Compound & Space group & Case & Theory & Remark & Result \\
\hline
Zn2Co2Ge & P-3m1, No. 164 & - & HSE06 & - & calculated band gap 0.00 eV \\
L12 Ni3Ge & - & under biaxial strain of -4.5% in the (111) plane, other dimensions fixed & HSE06 & without LO-TO splitting & top zone-centre optical mode 377 cm-1 \\
V2PdN & R3m & - & PBEsol & - & direction-averaged resistivity scaling figure of merit (ρ_0λ) 11.26 10⁻¹⁶ Ω m²; basal-plane resistivity scaling figure of merit (ρ_0λ) 9.757 10⁻¹⁶ Ω m²; ρλ figure of merit for c-axis transport 16.26 10⁻¹⁶ Ω m²; Poisson's ratio (Voigt–Reuss–Hill average) 0.309; longitudinal sound velocity v_l (polycrystalline) 6.776 km/s; aggregate shear-wave velocity V_S 3.559 km/s \\
Ta3Ti2 & I4/mmm & - & r²SCAN & - & crystal density 12.05 g/cc; mean nearest-neighbour (NN) spacing 2.825 Å; a-axis lattice constant 3.322 Å; unit-cell parameter c 15.94 Å; average nearest-neighbor distance at the 8-coordinate Ti site 2.846 Å \\
KMgTlF4 & I4mm & - & LDA & - & calculated band gap 3.77 eV \\
CdLi2GeSe2S2 & P1, No. 1 & - & r²SCAN & - & min. optical phonon freq. at Γ (imag. as negative) 67.24 cm-1 \\
GaMo2TiC2 & P63/mmc, No. 194 & - & r²SCAN+SOC & - & density of states within about 0.4 eV of the Fermi energy 0.421 states/eV per atom \\
ordered Hf0.5Ti0.5Ge2 & Amm2, No. 38 & +2.4% isotropic strain within the (001) plane & r²SCAN & - & a-axis lattice constant 3.798 Å; lattice parameter b 3.813 Å; unit-cell parameter c 14.45 Å; crystal density 8.201 g/cc; mean nearest-neighbour (NN) spacing 2.683 Å; minimum first-shell coordination distance d_min of Ti 2.750 Å \\
Hf4PdAl & I422 & - & AM05 & - & density of states within about 0.2 eV of the Fermi energy 1.020 states/eV per atom \\
Ga2PtRuTi2 & P-6m2, No. 187 & - & r²SCAN & - & density of states within about 0.2 eV of the Fermi energy 0.542 states/eV per atom; orientationally averaged unscreened plasma frequency 4.519 eV; intraband plasma frequency ω_p (E ∥ ab) 4.306 eV; c-axis Drude plasma frequency 4.919 eV; direction-averaged resistivity scaling figure of merit (ρ_0λ) 11.57 10⁻¹⁶ Ω m²; basal-plane resistivity scaling figure of merit (ρ_0λ) 13.37 10⁻¹⁶ Ω m² \\
BeCu2SnTe4 & I-42m & - & WC & - & density of states within about 0.2 eV of the Fermi energy 0.172 states/eV per atom \\
NiCrBaAs2 & I-4m2, No. 119 & pressure: 8 GPa & PBEsol & - & min. optical phonon freq. at Γ (imag. as negative) 114.1 cm-1 \\
NiAs-type PtSn & P63/mmc & +1.5% biaxial strain in the (0001) plane, other dimensions held & PBEsol & - & density of states within about 0.2 eV of the Fermi energy 0.379 states/eV per atom; average band velocity magnitude at E_F 9.604 10⁵ m/s; strain energy 8.889 meV per atom; average in-plane normal stress (+ tensile, − compressive) 4.415 GPa \\
Co4IrSc & F-43m, No. 216 & - & LDA & - & magnetization M 1.08 μB per atom \\
Cd2OSe & Pnma, No. 62 & - & HSE06 & - & E_form -0.80 eV per atom \\
hexagonal BN & - & +1.5% [0001]/[1-100] shear strain & rev-vdW-DF2 & - & strain energy 0.028 meV per atom; shearing stress 0.081 GPa \\